Within optB88-vdW, N replacing O (N_O) (site 2 of 2) in orthorhombic LuH2O2Cl (space group #62) (dopant: N, 12.5%) is found to have a cell spin magnetic moment of 1.003 Bohr magnetons and a largest on-site spin moment of 0.479 Bohr magnetons.